Crystal	Symmetry	Theory	Mean atomic volume [Å3/atom]
Ni2AuPb	P4/mmm	DFT-r2SCAN	15.3
Hf2S4Br3Cl	P1	r²SCAN+D3(BJ)	25.4
Mg4P2O	I4/mmm	DFT (LDA)	15.0
ScInN2	P-3m1	PET-OMAD-S (machine-learned potential)	11.8